Simulation summary

At the a calculation of the electrons' pair interaction (RPA screening on LDA's bands) level, Tb2SeS in I41/amd shows a screened Coulomb interaction parameter μ of 0.24.